VCuAuAgTe4 (space group P222) was studied in PBEsol, where its formation enthalpy equals -0.1 eV/atom.
Within vdW-DF2, AuAgO2 (space group Cmcm) is found to have a cell volume per atom of 17 Å³ per atom.